{"formula": "Cs₆SnO", "sg": "R3m", "case": "(011̄2)-oriented surface", "xc": "r²SCAN+rVV10", "surface energy per unit area [J/m^2]": 0.18}
{"formula": "Ag₃Pb₂Ge₃P₆", "sg": "I4̄3m", "case": "(100)-oriented surface", "xc": "r²SCAN", "surface energy per unit area [J/m^2]": 0.90}
{"formula": "ScTi₈N₉", "sg": "I4/mmm", "case": "(001)-oriented surface", "xc": "r²SCAN", "surface energy per unit area [J/m^2]": 1.46}
{"formula": "Mg₂₃Sb₂Se₁₅S₈", "sg": "P1", "case": "(101̄)-oriented surface", "xc": "r²SCAN", "remark": "may be polar", "surface energy per unit area [J/m^2]": 0.72}
{"formula": "Y₃CuSiS₇", "sg": "P6₃", "case": "(101̄2)-oriented surface", "xc": "r²SCAN", "surface energy per unit area [J/m^2]": 0.78}
{"formula": "Cs₃BiO₃", "sg": "P2₁3", "case": "(100)-oriented surface", "xc": "r²SCAN", "surface energy per unit area [J/m^2]": 0.29}
{"formula": "Ac₂SnO", "sg": "Cmcm", "case": "(132)-oriented surface", "xc": "r²SCAN", "surface energy per unit area [J/m^2]": 0.72}
{"formula": "HfBe₂C₂", "sg": "P3̄m1", "case": "(0001)-oriented surface", "xc": "r²SCAN", "surface energy per unit area [J/m^2]": 1.94}
{"formula": "Cr3B4", "sg": "Immm", "case": "(121) surface", "xc": "r²SCAN", "surface energy per unit area [J/m^2]": 2.55}
{"formula": "CsW₂ReTe₃", "sg": "P2₁/m", "case": "(101̄)-oriented surface", "xc": "r²SCAN+rVV10", "surface energy per unit area [J/m^2]": 0.27}
{"formula": "BaCu3Al2", "sg": "Cmmm", "case": "(010) surface", "xc": "r²SCAN", "surface energy per unit area [J/m^2]": 0.70}
{"formula": "BaY₂Te₄", "sg": "Pnma", "case": "(100)-oriented surface", "xc": "r²SCAN+rVV10", "surface energy per unit area [J/m^2]": 0.54}
{"formula": "ScCo2", "sg": "Fd-3m", "case": "(100) surface", "xc": "r²SCAN", "surface energy per unit area [J/m^2]": 2.12}
{"formula": "diammonium squarate", "sg": "C2/m", "case": "(110)-oriented surface", "xc": "r²SCAN+rVV10", "surface energy per unit area [J/m^2]": 0.30}
{"formula": "inverse spinel copper(II) gallate", "sg": "Imma", "case": "(001)-oriented surface", "xc": "r²SCAN", "surface energy per unit area [J/m^2]": 1.17}
{"formula": "Sr₅O₂(AsO₃)(AsO₄)", "sg": "P1", "case": "(111)-oriented surface", "xc": "r²SCAN", "remark": "perhaps lowered by a distortion", "surface energy per unit area [J/m^2]": 0.75}